Crystal & Space group & System & Theory & Remark & Result \\
\hline
decomposition of surface-bound CH3NC(CH3)O to surface-bound CH3C(O)NCH2 and hydrogen adatom on Rh(111) & - & - & RPBE//rev-vdW-DF2 & - & Ea from the adsorbed reactant 0.93 eV \\
bare (110) face of molybdenum & - & reaction Mo(PhEt)2 → C16H19Mo* + H* (by C-H scission; Mo(PhEt)2 = bis(ethylbenzene)molybdenum) at a full inhibitor layer of trimethoxy(propyl)silane (bound by Si(nPr)(OMe)3 → SiC5H13O2* + CH2O* + ½ H2; 2.0 per nm²), less one molecule per cell,, 1.54 nm² cell & r²SCAN+rVV10 & not checked against measurements & reaction energy from the separated reactants to the adsorbed products -2.58 eV \\
a free-standing (101) film of 6 cation layers cut from tetragonal (P42/nmc) HfO2 & - & indexed on a 3.6 × 3.6 × 5.2 Å cell, bare, doped with 1 Al for Hf and 1 F for O per 45 Å² cell, dopants in the middle layers & r²SCAN+rVV10 & not checked against measurements; the doped film is only metastable & mean effective co-ordination number of aluminum 4.0; average bond length around aluminum 1.840 Å; mean QTAIM charge of Al 2.50 e; mean number of cations bound to F 3; average bond length around fluorine 2.160 Å; mean QTAIM charge of F -0.78 e \\
monoclinic ZrO2 & P21/c, monoclinic & Sn_i diffusion, path: the lowest for long-range travel along one line, charge 0 & PBEsol & a rival form or path lies close; not checked against measurements & minimum eigenvalue of ΔPij = Pij(saddle) − ⟨Pij(ground state)⟩, averaged over orientations, P being the elastic dipole tensor (positive for expansion) 2.6 eV; middle principal value of the elastic dipole difference between the transition state and the orientational average of the ground state, positive for expansion 11.6 eV; ΔP_max, largest principal elastic dipole of the transition state after subtracting the orientation-averaged ground-state dipole (positive for dilatation of the crystal) 22.0 eV \\
adsorbate-free Cu (111) facet & - & N atom (bonded to 2 C) of intact adsorbed 1,2,4-triazole, coverage 1.14 per nm² & r²SCAN+rVV10 & - & N-C bond length (min) 1.32 Å; maximum N–C bond length 1.35 Å; z − z(top heavy atom of the adsorbate-free surface) 4.4 Å \\
Si(OH)3-OSi(OH)3 + NH4⁺/F⁻ (aqueous Si–O cleavage, SiO2 cluster model) & - & 3 further explicit waters, etchant at 1 mol/L, its parts already together, associative path & ωB97M-V/SMD//B3LYP-D4 & this method missed its lab check; the change with temperature is unreliable & Gibbs free energy of activation ΔG‡ at 80 °C for the greatest climb from the reactants or any previously reached minimum 58.8 kJ/mol; log10 of the pseudo-first-order Eyring rate constant per bond in s⁻¹ at 80 °C and 1 mol/L preassociated etchant 4.2 \\
decomposition of surface-bound CHCHO to surface-bound C2H2 and oxygen adatom on Ru(0001) & - & - & rev-vdW-DF2 & this method missed its lab check & Ea from the adsorbed reactant 0.98 eV \\
fcc Ir Σ5 (210)[001] symmetric tilt grain boundary with S segregant & - & substituting for Ir, 1.21 solute atoms per nm² & r²SCAN + Landauer transport & this method missed its lab check on pure metals' clean boundaries; may not be converged & additional specific resistance due to the solute 0.099 fΩ m²; AR 0.555 fΩ m²; electron reflection coefficient R (mean) 53.2 %; G/A (Landauer) 0.9594 ×10¹⁵ S/m² \\
elementary step ScHBr2* → ScBr2* + H* at the Al/Sc-terminated (111) surface of Al3Sc & - & - & harmonic transition-state theory on RPBE//rev-vdW-DF2 & - & log10 kf(200 °C) in s⁻¹ 11.8; log10 kf(300 °C) in s⁻¹ 12.0; log10 kf(400 °C) in s⁻¹ 12.2; base-10 logarithm of the per-site reverse rate constant in s⁻¹ at 300 °C and unit coverages 10.9 \\
zinc blende SiGe & - & Fe_Si defect, an ordered alloy, net spin 4 μB at charge 0 and 5 μB at charge -1 & HISS & the spin is unsure; such values missed their lab check & FWHM at 0 K of the luminescence from electron capture by a centre of charge 0 0.08 eV; emission linewidth at 0 K for hole capture by the -1 charge state 0.06 eV \\
surface step NH2* + O* ⟶ NH* + OH* on tetragonal MoSi2(112) terminated by Si & - & - & harmonic transition-state theory on r²SCAN+rVV10//rev-vdW-DF2 & the same calculation in rev-vdW-DF2 missed its lab check on barriers; a much lower path may exist & log10 of the forward rate constant in site⁻¹ s⁻¹ at 200 °C and unit coverages 0.8; log10 of the forward rate constant in site⁻¹ s⁻¹ at 300 °C and unit coverages 2.7; log10 of the forward rate constant in site⁻¹ s⁻¹ at 400 °C and unit coverages 4.1; base-10 logarithm of the per-site reverse rate constant in s⁻¹ at 300 °C and unit coverages 2.6 \\
single interstitial Sn atom in a-SiO2 & - & Fermi level at mid-gap & r2SCAN & not checked against measurements; a learned potential made the glass & preferred charge state 1 e \\
amorphous phase of In-Ga-Zn-O with 1:2:1 cation stoichiometry & - & Zn atom (bonded to 4 O; 3.77 Å from the defect) at an O vacancy (charge 0; the missing O was bonded to 1 In, 1 Ga and 1 Zn; nearest metals Ga at 1.6 Å, Zn at 1.8 Å, In at 2.0 Å, Zn at 3.4 Å and Ga at 3.5 Å) & r2SCAN & not checked against measurements; a learned potential made the glass; with the core hole its sign may differ & initial-state Zn 1s core-level binding energy shift relative to the Zn average in the defect-free film 0.43 eV; initial-state contribution to the Zn 1s binding energy shift, referenced to the same atom with no defect present 0.08 eV \\
TiN(111), with a full layer of O in the places of the next N, and H on one O in three & - & reaction O-H* + HfCl4 → O-HfCl3* + HCl at a full inhibitor layer of trimethoxy(propyl)silane (bound by Si(nPr)(OMe)3 + H* → SiC5H13O2* + CH4O; 1.8 per nm²), less one molecule per cell,, 1.62 nm² cell, gas at 10 Pa & transition-state theory on optB88-vdW//r²SCAN+rVV10 & not checked against measurements; with estimated vibrations & Arrhenius Ea of the reaction from the adsorbed state at 250 °C 0.62 eV; decadic logarithm of the rate coefficient in s⁻¹ for reaction out of the adsorbed state at 250 °C 7.1; common logarithm of the rate coefficient for the reverse process (per second) at 250 °C 3.3; Ea,des of the gaseous product at 250 °C (Arrhenius) 0.31 eV; log10 of the desorption rate constant of the gaseous product in s⁻¹ at 250 °C 11.4; log10 of the reaction probability per impingement at T = 250 °C 0.0 \\
the gas-phase reaction MoF6 + cyclo[CH2SiH2CH2SiH2] → Mo(CH2SiH2CH2SiH2F)F5 & - & second reactant: a molecular model of a carbosilane ring of two Si; surface modeled: a low-k organosilicate & ωB97X-D3(BJ) & - & activation entropy at 298 K and 1 bar relative to the separated reactants on the singlet surface -176.4 J/(mol K); ΔZPVE from the separated reactants to the singlet TS 9.0 kJ/mol \\
amorphous SiO2 with 4.1 OH/nm² & - & ZrCl4 adsorbed on a full inhibitor layer of (dimethylamino)trimethylsilane (bound by SiMe3(NMe2) + H* → SiC3H9* + C2H7N; 2.8 per nm²), less one molecule per cell,, 1.45 nm² cell & transition-state theory on optB88-vdW//r²SCAN+rVV10 & not checked against measurements; one patch of a glass that a learned potential made; the slab has a lower form; with estimated vibrations & Ea(molecular desorption, 250 °C) in the Arrhenius rate law 1.01 eV; lg(k_des/s⁻¹), molecular desorption, T = 150 °C 5.4; lg(k_des/s⁻¹), molecular desorption, T = 250 °C 7.7; lg(k_des/s⁻¹), molecular desorption, T = 350 °C 9.2 \\
bixbyite In2O3 & Ia-3 & interstitial H next to interstitial O, charge -1, C3 symmetry, local vibrational mode: the highest of 5, mainly a stretch of O-H & PBEsol at r²SCAN's lattice & - & harmonic vibrational frequency 3538 cm⁻¹ \\
gas-phase dissociative ionization e⁻ + Co(tmeda) → Co + tmeda⁺ + 2 e⁻ & - & tmeda: tetramethylethylenediamine & B2GP-PLYP-D3(BJ)//ωB97X-D3(BJ) & not checked against measurements; a ground state's spin is unsure; an electronic state is unsure & 0 K thermochemical threshold energy 7.60 eV \\
missing Si atom near the interface of SiO2 with Si(001) (model 3) & - & 8.8 Å into the Si from interface 2, at a site bonded to 4 Si & r2SCAN & one site in one model; the defect moves or rebonds away from this site; the same calculation in HSE06 missed its lab check & effective U for charge state 0 0.53 eV \\
reaction TiClBr3(g) → TiBr3(g) + Cl(g) & - & - & B2GP-PLYP-D3(BJ)//ωB97X-D3(BJ) & not checked against measurements & BDE at 0 K 4.13 eV \\
CH3N(CH2)CHCHN(CH2)CH2* → CH3N(CH)CHCHN(CH2)CH2* + H* step on the Ni-terminated δ-Ni2Si(100) slab (axes b < a < c) & - & - & rev-vdW-DF2 & - & TS C···H distance (bond cleavage) 1.79 Å; magnitude of the TS imaginary frequency with the slab atoms held fixed 559 cm⁻¹; q_ads(TS), net Bader charge -0.74 e; ZPE correction to the forward barrier -0.15 eV \\
surface reaction CH3O(ads) → CH3(ads) + O(ads) on the Mo/N-terminated (001) plane of β-Mo2N & - & - & optB88-vdW//rev-vdW-DF2 & not checked against measurements & energy of reaction with all species adsorbed separately -0.65 eV \\
wurtzite GaN & P63mc, hexagonal & Ge_Ga–V_Ga pair, charge 0, spin 1, about C1 symmetry, nucleus: Ge with 4 N at 1.79 to 1.91 Å, part of the defect, 5.12 Å from the atom with the most spin & r²SCAN on HSE06 geometries & the isotropic part lacks core polarization & ⁷³Ge isotropic HF parameter a 0.21 MHz; ⁷³Ge dipolar hyperfine constant T (A∥ = a_iso + 2T) -0.02 MHz \\
gaseous Hf(NCO)2⁺ & - & doublet, cation of: bis(isocyanato)hafnium & ωB97X-D3(BJ) & - & central atom–ligand distance d(Hf–N) 1.938 Å; θ(N–Hf–N) 113 deg \\
gaseous CH2FCN & - & name: fluoroacetonitrile & ωB97M-V//ωB97X-D3(BJ) & - & energy of the optimised cation relative to the vertically ionised molecule -0.26 eV \\
amorphous InGaZnO4 with 6.9 OH per nm² & - & reaction C3H9OSi* + H* → C3H10OSi at a full inhibitor layer of (dimethylamino)trimethylsilane (bound by SiMe3(NMe2) + H* → SiC3H9* + C2H7N; 3.4 per nm²), 1.16 nm² cell & transition-state theory on optB88-vdW//r²SCAN+rVV10 & r2SCAN+rVV10 missed its lab check on layers' densities and losses; one patch of a glass that a learned potential made; the slab has a lower form & Ea,des of the gaseous product at 250 °C (Arrhenius) 1.47 eV; log10 of the desorption rate constant of the gaseous product in s⁻¹ at 250 °C 3.8 \\
HF2⁻-mediated Ge–Si bond scission in the SiGe model cluster Ge(SiH3)(OH)2-SiH3 in water & - & 3 further explicit waters, etchant at 1 mol/L, associative path & LC-ωPBE-D3(BJ)/SMD//B3LYP-D4 & this method missed its lab check; ωB97M-V's barriers for Ge and SiGe are far above those from measured etch rates & Gibbs free energy of activation ΔG‡ at 25 °C for the greatest climb from the reactants or any previously reached minimum 149.5 kJ/mol; common logarithm of the transition-state theory (TST) rate per bond per second in 1 molar etchant at 25 °C -13.4 \\
N substituting for O in a stack of amorphous SiO2 sandwiched between TiN(001) electrodes, with 1.7 nm⁻² of excess O & - & 9.7 Å from the electrode's outer plane at interface 1, in the amorphous SiO2, at a site bonded to 2 Si, 8.6×10¹³ per cm² & r2SCAN & one site in one model; a lone defect's would differ; not checked against measurements & E^f at EF of the metal electrode, vs. N2 and O2 molecules 4.62 eV \\
gaseous ZrCl(OMe) & - & name: chloro(methoxo)zirconium & PBE0-D3(BJ)//ωB97X-D3(BJ) & the singlet is spin-contaminated, so the true gap may differ much; a ground state's spin is unsure & Eel(S = 0) − Eel(S = 1) 0.13 eV \\
H3PO4-promoted hydrolytic cleavage of the Si–O bond of Si(NH2)2(OH)-OSiH3 (a cluster representing silicon oxynitride) in water & - & 3 further explicit waters, etchant at 1 mol/L, associative path & LC-ωPBE-D3(BJ)/SMD//B3LYP-D4 & this method missed its lab check; probably overstates the barrier, as another protonated group would leave first & Gibbs free energy of activation ΔG‡ at 25 °C for the greatest climb from the reactants or any previously reached minimum 58.4 kJ/mol; common logarithm of the transition-state theory (TST) rate per bond per second in 1 molar etchant at 25 °C 2.6 \\
[In(CHN4)(H2O)5]²⁺ in aqueous solution & - & octahedral, singlet, ligand bound by 1 ring N; ligand, in any protonation state: tetrazolate & ωB97M-V/SMD//B3LYP-D4 with 12 explicit outer waters & - & total charge on the outer waters from IAO population analysis 0.74 e \\
gaseous ZrF4(py) & - & name: tetrafluoro(pyridine)zirconium & PBE0-D3(BJ)//ωB97X-D3(BJ) & not checked against measurements & vertical ionization energy 10.55 eV; adiabatic ionisation energy (cation relaxes to weakly associated fragments) 9.72 eV; VEA 0.49 eV; adiabatic electron affinity (AEA) 1.07 eV; E(neutral) − E(anion) at the anion's equilibrium geometry 1.71 eV \\